## AuInSe₂ (space group I-42m), gap: HSE06, wavelength: 248, thickness: 500
r2SCAN with independent particles and HSE06's gap, where absorption reaches 1 per μm results
remark: by direct transitions alone, 0.42 eV above the indirect gap
photon energy at which absorption reaches 1 per μm: 2.76 eV

## ordered Mg₀.₇₅Zn₀.₂₅Se (space group P-43m)
an independent-particle absorption spectrum (r2SCAN+rVV10, shifted to HSE06's gap) results
photon energy at which absorption reaches 1 per μm: 3.27 eV
long-wave birefringence by independent particles: 0.000
spread of the onset of absorption between polarisations: 0.00 eV
long-wave refractive index by independent particles: 2.17
electronic permittivity by independent particles: 4.73
calculated height of the onset of absorption above the band gap: 0.02 eV

## ScMoO₄ (space group P-1)
r2SCAN with independent particles and HSE06's gap, where absorption reaches 1 per μm results
photon energy at which absorption reaches 1 per μm: 1.92 eV

## hexagonal delafossite CuScO₂, gap: HSE06, wavelength: 589, thickness: 500
r2SCAN with independent particles and HSE06's gap, where absorption reaches 1 per μm results
remark: by direct transitions alone, 0.08 eV above the indirect gap
photon energy at which absorption reaches 1 per μm: 3.75 eV

## alpha-BaZn₂As₂
r2SCAN with independent particles and HSE06's gap, where absorption reaches 1 per μm results
remark: 0.73 eV above the gap
photon energy at which absorption reaches 1 per μm: 1.45 eV

## Al₂SiTe (space group I-42d)
r2SCAN with independent particles and HSE06's gap, where absorption reaches 1 per μm results
remark: 0.98 eV above the gap
photon energy at which absorption reaches 1 per μm: 2.50 eV

## Ga2SeS (space group P3m1)
r2SCAN with independent particles and HSE06's gap, where absorption reaches 1 per μm results
remark: by direct transitions alone, 0.94 eV above the indirect gap
photon energy at which absorption reaches 1 per μm: 2.48 eV

## Ba₈Mn₈O₂₁ (space group Pm), gap: HSE06, wavelength: 589, thickness: 500
r2SCAN+U with independent particles and HSE06's gap, where absorption reaches 1 per μm results
photon energy at which absorption reaches 1 per μm: 2.66 eV

## Fe₂O(BO₃) warwickite (space group P2₁/c)
r2SCAN+U with independent particles and r2SCAN+U's gap, where absorption reaches 1 per μm results
photon energy at which absorption reaches 1 per μm: 0.96 eV

## Cu₂CoB₂O₆ (space group P2₁/c)
r2SCAN+U with independent particles and r2SCAN+U's gap, where absorption reaches 1 per μm results
photon energy at which absorption reaches 1 per μm: 1.93 eV

## Zn₂Fe₇O₁₂ (space group I4₁/amd)
r2SCAN+U with independent particles and r2SCAN+U's gap, where absorption reaches 1 per μm results
remark: by direct transitions alone, 2.01 eV above the indirect gap
photon energy at which absorption reaches 1 per μm: 2.26 eV

## sulvanite-type Cu₃TaTe₄, gap: own, wavelength: 589, thickness: 500
r2SCAN with independent particles and HSEsol's gap, where absorption reaches 1 per μm results
remark: by direct transitions alone, 0.59 eV above the indirect gap
photon energy at which absorption reaches 1 per μm: 2.34 eV

## CsSb₂S₄ (space group P-1)
r2SCAN with independent particles and HSE06's gap, where absorption reaches 1 per μm results
remark: by direct transitions alone, 0.59 eV above the indirect gap
photon energy at which absorption reaches 1 per μm: 2.33 eV

## fergusonite GdNbO₄
an independent-particle absorption spectrum (r2SCAN, shifted to HSE06's gap) results
remark: by direct transitions alone, 0.13 eV above the indirect gap
photon energy at which absorption reaches 1 per μm: 5.37 eV

## alpha-cristobalite GeO₂
r2SCAN with independent particles and HSE06's gap, where absorption reaches 1 per μm results
remark: 0.45 eV above the gap
photon energy at which absorption reaches 1 per μm: 5.90 eV

## inverse trirutile Mn₂TeO₆ (space group P4₂/mnm), gap: HSE06, wavelength: 365, thickness: 500
r2SCAN with independent particles and HSE06's gap, where absorption reaches 1 per μm results
photon energy at which absorption reaches 1 per μm: 2.37 eV

## Gd₂W₃O₁₂ (space group Pbcn)
r2SCAN+U with independent particles and r2SCAN+U's gap, where absorption reaches 1 per μm results
remark: by direct transitions alone, 0.05 eV above the indirect gap
photon energy at which absorption reaches 1 per μm: 5.21 eV

## NaInS2 (space group R-3m)
r2SCAN with independent particles and HSE06's gap, where absorption reaches 1 per μm results
remark: by direct transitions alone, 0.83 eV above the indirect gap
photon energy at which absorption reaches 1 per μm: 3.72 eV

## Cu₂HgSiS₄ (space group I-42m)
r2SCAN+rVV10 with independent particles and HSE06's gap, where absorption reaches 1 per μm results
photon energy at which absorption reaches 1 per μm: 1.62 eV

## K₃Sc(BO₃)₂ (space group P-3m1), gap: own, wavelength: 589, thickness: 500
r2SCAN with independent particles and r2SCAN0's gap, where absorption reaches 1 per μm results
remark: 1.24 eV above the gap
photon energy at which absorption reaches 1 per μm: 6.75 eV

## wurtzite-derived Zn₂PN₃
r2SCAN with independent particles and HSE06's gap, where absorption reaches 1 per μm results
remark: by direct transitions alone, 0.90 eV above the indirect gap
photon energy at which absorption reaches 1 per μm: 5.05 eV

## pyrochlore Y₂Ge₂O₇
r2SCAN with independent particles and HSE06's gap, where absorption reaches 1 per μm results
remark: by direct transitions alone, 0.41 eV above the indirect gap
photon energy at which absorption reaches 1 per μm: 5.60 eV

## Fe₉O₁₀ (space group P-1)
r2SCAN+U with independent particles and r2SCAN+U's gap, where absorption reaches 1 per μm results
remark: by direct transitions alone, 0.13 eV above the indirect gap
photon energy at which absorption reaches 1 per μm: 1.30 eV

## bixbyite Sc₂O₃
r2SCAN with independent particles and HSE06's gap, where absorption reaches 1 per μm results
remark: 0.55 eV above the gap
photon energy at which absorption reaches 1 per μm: 6.27 eV

## hexagonal Li₂O₂, gap: HSE06, wavelength: 589, thickness: 500
r2SCAN with independent particles and HSE06's gap, where absorption reaches 1 per μm results
photon energy at which absorption reaches 1 per μm: 4.71 eV

## CdSc2S4 (space group Fd-3m), gap: HSE06, wavelength: 589, thickness: 500
r2SCAN with independent particles and HSE06's gap, where absorption reaches 1 per μm results
photon energy at which absorption reaches 1 per μm: 2.16 eV

## Ti(SeO3)2 (space group P21/c), gap: HSE06, wavelength: 589, thickness: 500
r2SCAN with independent particles and HSE06's gap, where absorption reaches 1 per μm results
photon energy at which absorption reaches 1 per μm: 4.19 eV

## Bi₂MoO₆ (space group Pca2₁), gap: HSE06, wavelength: 589, thickness: 500
r2SCAN with independent particles and HSE06's gap, where absorption reaches 1 per μm results
remark: 0.34 eV above the gap
photon energy at which absorption reaches 1 per μm: 3.64 eV

## CdNi2TeO6 (space group R3), gap: HSE06, wavelength: 589, thickness: 500
r2SCAN+U with independent particles and HSE06's gap, where absorption reaches 1 per μm results
remark: by direct transitions alone, 0.68 eV above the indirect gap
photon energy at which absorption reaches 1 per μm: 3.58 eV

## Mg5Te4S (space group I-4m2), gap: G0W0, wavelength: 589, thickness: 500
r2SCAN with independent particles and G0W0's gap, where absorption reaches 1 per μm results
photon energy at which absorption reaches 1 per μm: 4.01 eV

## PtVO₄ (space group I4₁md), gap: HSE06, wavelength: 589, thickness: 500
r2SCAN+U with independent particles and HSE06's gap, where absorption reaches 1 per μm results
remark: by direct transitions alone, 0.24 eV above the indirect gap
photon energy at which absorption reaches 1 per μm: 2.29 eV

## K₂Sb₄S₇ (space group C2/c)
r2SCAN with independent particles and HSE06's gap, where absorption reaches 1 per μm results
remark: by direct transitions alone, 0.39 eV above the indirect gap
photon energy at which absorption reaches 1 per μm: 2.24 eV